Formula  Case  Method  Remark  Activation energy of the defect's diffusivity (charge +2, 100 to 400 °C) [eV]  Log10 of the diffusivity's Arrhenius prefactor in cm²/s (charge +2, 100 to 400 °C)
an O vacancy in amorphous InGaZnO4 (cooled at 3 K/ps)  168-atom sample no. 5  DD-PBE0 + transition-state theory with r²SCAN prefactors  a learned potential made the glass; not checked against measurements  1.67  -1.0